[HSE06] rutile SnO2 (space group P42/mnm), Au on Sn's site, charge 0, spin 1/2, about C2h symmetry, nucleus: Sn with 6 O at 2.01 to 2.07 Å, 3.22 Å from the atom with the most spin, mean of 2 alike (remark: the isotropic part lacks core polarization): principal ¹¹⁹Sn hyperfine coupling constant of smallest magnitude = 130 MHz, A(¹¹⁹Sn) principal value (middle in magnitude) = 148 MHz, A(¹¹⁹Sn) principal value (largest in magnitude) = 150 MHz